Simulation summary

RPBE gives a single Ir adatom on Cu(110) under 3% of biaxial compression (remark: the same calculation in r2SCAN+rVV10 missed its lab check on metal adatoms; the adatom is metastable, as it's lower once it enters or rearranges the surface; the adatom is partly embedded, or the surface buckles under it) an energy change on adsorbing an isolated atom on the surface (negative if bound) of -5.007 eV.